DFT results

Calculations on a Re_Si center in α-quartz SiO2 (No. 154) (net spin moment: 1 μB for charge 0, 2 μB for charge -1, metastable defect configuration for charge -1) with HSE06 yield a mass-weighted displacement ΔQ between the charge states (0/-1) of 3.06 amu^½ Å and a largest displacement of an atom between the charge states (0/-1) of 0.33 Å.

Calculations on interstitial Cu in monoclinic HfO2 (P21/c) (net spin 0 μB at charge +1 and 1 μB at charge 0) with HSE06 (remark: one charge is never the lowest (negative U)) yield a mass-weighted displacement ΔQ between the charge states (+1/0) of 3.00 amu^½ Å and a largest displacement of an atom between the charge states (+1/0) of 0.18 Å.

With HSE06, we obtain for a Ge_N center in β-Si3N4 (No. 176) (N site surrounded by 3 Si atoms averaging 1.73 Å away, m_tot(q = +2) = 1 μB, m_tot(q = +1) = 0 μB) (remark: one charge is never the lowest (negative U)) a mass-weighted displacement ΔQ between the charge states (+2/+1) of 1.27 amu^½ Å and a largest displacement of an atom between the charge states (+2/+1) of 0.11 Å.

With HSE06, we obtain for a nearest-neighbor V_C–V_C pair in 4H-SiC (No. 186) (at the h site of C and the k site of C, spin moment 0 μB in charge state +2 and 1 μB in charge state +1) a mass-weighted displacement ΔQ between the charge states (+2/+1) of 1.51 amu^½ Å and a largest displacement of an atom between the charge states (+2/+1) of 0.18 Å.

With r2SCAN, we obtain for P on Al's site in α-Al2O3 (R-3c) (net spin 0 μB at charge +2 and 1 μB at charge +1) (remark: one charge is never the lowest (negative U)) a mass-weighted displacement ΔQ between the charge states (+2/+1) of 3.01 amu^½ Å and a largest displacement of an atom between the charge states (+2/+1) of 0.32 Å.

Calculations on a nearest-neighbor V_Si–Ga_Si pair in c-Si (total spin moment of 1 μB in the 0 charge state and 2 μB in the -1 charge state) with r2SCAN (remark: the spin is unsure) yield a mass-weighted displacement ΔQ between the charge states (0/-1) of 2.50 amu^½ Å and a largest displacement of an atom between the charge states (0/-1) of 0.19 Å.

With HSE06, we obtain for Cu on Ga's site in wurtzite GaN (P63mc) (net spin 1 μB at charge -1 and 0 μB at charge -2) a mass-weighted displacement ΔQ between the charge states (-1/-2) of 1.05 amu^½ Å and a largest displacement of an atom between the charge states (-1/-2) of 0.14 Å.

Calculations on a N_O center in ZnGaInO4 (No. 10) (ordered cation arrangement, at the O site with 3 In and 1 Zn nearest neighbours, mean distance 2.12 Å, net magnetization 1 μB in charge state +4 and 2 μB in charge state +3, metastable structure in charge state +3) with HISS (remark: it has rearranged away from the named sites; one charge is never the lowest (negative U); an unsure charge correction) yield a mass-weighted displacement ΔQ between the charge states (+4/+3) of 4.20 amu^½ Å and a largest displacement of an atom between the charge states (+4/+3) of 0.21 Å.